Simulation summary

Formula & Symmetry & Method & Result \\
\hline
Y$_{4}$PtTe$_{2}$S & P2/m & r2SCAN+rVV10 & shortest Y–Pt distance 2.77 Å; shortest Y–S distance 2.82 Å; shortest Y–Te distance 3.10 Å \\
SrCdZnO$_{3}$ & P2$_{1}$/m & DFT (r2SCAN) & shortest Zn–O distance 1.97 Å; shortest Cd–O distance 2.30 Å; shortest Sr–O distance 2.54 Å \\
Fr$_{3}$KHg$_{2}$F$_{9}$ & P$\bar{3}$m1 & DFT (r2SCAN) & shortest Hg–F distance 2.19 Å; shortest K–F distance 2.54 Å; shortest Fr–F distance 3.23 Å \\
K$_{2}$CaCu$_{6}$O$_{2}$(AsO$_{4}$)$_{4}$ & C2 & r2SCAN+U & shortest As–O distance 1.67 Å; shortest Cu–O distance 1.91 Å; shortest Ca–O distance 2.29 Å; shortest K–O distance 2.64 Å \\
C4H20MnN4O18V6 & P-1 & r2SCAN+U+rVV10 & shortest N–H distance 1.03 Å; shortest H–C distance 1.09 Å; shortest V–O distance 1.62 Å; shortest H–O distance 1.65 Å; shortest Mn–O distance 2.12 Å \\
TiV$_{3}$Ga$_{2}$ & C2/m & DFT (r2SCAN) & shortest V–Ga distance 2.55 Å; nearest-neighbour V–V distance 2.57 Å; nearest-neighbour Ga–Ga distance 2.60 Å; shortest Ti–V distance 2.63 Å \\
C$_{15}$H$_{12}$N$_{2}$O$_{2}$S & P2$_{1}$ & r2SCAN+rVV10 & shortest H–N distance 1.02 Å; shortest C–H distance 1.08 Å; shortest C–O distance 1.22 Å; shortest C–N distance 1.34 Å; nearest-neighbour C–C distance 1.38 Å; shortest C–S distance 1.68 Å \\
Ag$_{8}$BiSe$_{6}$ & R$\bar{3}$ & DFT (r2SCAN) & shortest Ag–Se distance 2.63 Å; shortest Bi–Se distance 2.96 Å \\
TaW2 & Fmmm & DFT (r2SCAN) & nearest-neighbour W–W distance 2.71 Å; nearest-neighbour Ta–Ta distance 2.79 Å \\
Na$_{3}$Sr$_{2}$PaS$_{6}$ & C2/m & r2SCAN+rVV10 & shortest Pa–S distance 2.65 Å; shortest Na–S distance 2.86 Å; shortest Sr–S distance 2.94 Å \\
BiOF & R$\bar{3}$m & DFT (r2SCAN) & shortest Bi–O distance 2.22 Å; shortest Bi–F distance 2.50 Å \\
Sr3Pd2Au2Sn4 & Immm & DFT (r2SCAN) & shortest Pd–Sn distance 2.64 Å; shortest Au–Sn distance 2.69 Å; shortest Sr–Pd distance 3.49 Å; shortest Sr–Au distance 3.54 Å \\
Ag6Zn5Ga & Cmmm & DFT (r2SCAN) & shortest Ag–Zn distance 2.71 Å; shortest Ag–Ga distance 2.74 Å \\
ZrCrIn$_{5}$ & P4/mmm & DFT (r2SCAN) & shortest Cr–In distance 2.78 Å; nearest-neighbour In–In distance 3.18 Å; shortest Zr–In distance 3.18 Å \\
Na$_{4}$Sc$_{3}$PuS$_{8}$ & R$\bar{3}$m & DFT (r2SCAN) & shortest Sc–S distance 2.61 Å; shortest Pu–S distance 2.74 Å; shortest Na–S distance 2.80 Å \\
MgCuZn$_{4}$ & Pmma & DFT (r2SCAN) & shortest Cu–Zn distance 2.47 Å; shortest Mg–Cu distance 2.65 Å \\